DFT results

a mean-field microkinetic model on r2SCAN+rVV10//rev-vdW-DF2 (worse than guessing on published processes) gives TiSi2 thermal ALD with sequential Ti(CH3)Cl3 and SiH3CH3 pulses on Si-terminated C54-type TiSi2(111) (doses: 10 Pa for 2 s then 100 Pa for 10 s, with 5 s purges) (remark: this model missed its lab check; the model has no sink for the precursor's carbon, so any that stays limits growth; saturation is unsure, as dense layers rebuild the surface; no growth of TiSi2, with solid C favoured; that may be false, as this functional puts deposition too far uphill; not yet steady) a net Si deposition per ALD cycle at 300 °C of 0.00 atoms/nm² and a net Ti deposition per ALD cycle at 300 °C of 0.00 atoms/nm².